crystal & space group & case & functional & result \\
\hline
K$_{2}$CrOF$_{5}$ & C2/c & - & DFT-r2SCAN & highest spin magnetic moment among all atomic sites 0.940 μ_B \\
La$_{3}$Pt$_{3}$P$_{2}$ & - & (001) slab, around 8 Å in thickness, indices relative to the ordered structure's axes & optB86b-vdW & density of states within about 0.2 eV of the Fermi energy 0.665 states/eV per atom \\
Ta6WMo & I4/mmm & - & DFT-PBEsol & density of states within about 0.2 eV of the Fermi energy 1.069 states/eV per atom; Hill shear modulus 56.47 GPa; isotropic Young's modulus in the Voigt–Reuss–Hill (VRH) scheme 156.4 GPa; elastic constant C$_{11}$ 311.6 GPa; elastic constant C$_{12}$ 201.3 GPa; elastic constant C$_{13}$ 173.6 GPa \\
V$_{4}$Co$_{3}$Ru & Im$\bar{3}$m & - & DFT-r2SCAN & net magnetic moment μ 0.84 μB per atom \\